Calculated properties

When the silicon-tantalum pair (Si_{Hf}–Ta_{Hf}) in m-hafnium(IV) oxide is calculated with r2SCAN meta-GGA (remark: some electrons of Si_Hf–Ta_Hf(-3) may be the host's own; some electrons of Si_Hf(-2) may be the host's own), the E_bind (positive means attraction) for Si_{Hf}⁻² + Ta_{Hf}⁻¹ ⇌ (Si_{Hf}–Ta_{Hf})⁻³ is -0.17 eV.